Simulation summary

* ordered Hf0.4Zr0.6Se2 [C2/m], uniaxially strained by +1.5% along [010]: PET-OMAD-S (machine-learned potential) volume 21.3 Å³ per atom